Formula & Space group & Theory & Shear modulus G [GPa] & Young's modulus of elasticity [GPa] \\
\hline
Sr$_2$Zn$_3$Al & P-6m2 & r2SCAN meta-GGA & 21 & 53 \\
CdIn2GeSb4 & I-42m & r2SCAN+rVV10 & 23 & 59 \\
AgTi$_3$Se$_6$ & R-3 & r2SCAN meta-GGA & 24 & 62 \\
Li₂NiMnTi₂O₈ & C2/m, No. 12 & r2SCAN+U & 71 & 181 \\
ordered Sn$_{0.25}$Ge$_{0.75}$ & P-4m2 & r2SCAN+rVV10 & 42 & 104 \\
Sc2Mg3Ag3 & R3m & r2SCAN meta-GGA & 28 & 73 \\
Ba3Pt2O7 & Cc & r2SCAN meta-GGA & 33 & 86 \\
SrGa$_2$O$_4$ (strontium gallate) & Pnma & r2SCAN meta-GGA & 89 & 228 \\
LiSrN & P4$_2$/mmc & r2SCAN+rVV10 & 29 & 76 \\
Ho3SnN & Pm-3m & DFT (PBEsol) & 66 & 164 \\
MgAl7 & Fm-3m & DFT-LDA & 43 & 109 \\
BaPd2P2 & I4/mmm & r2SCAN meta-GGA & 43 & 114 \\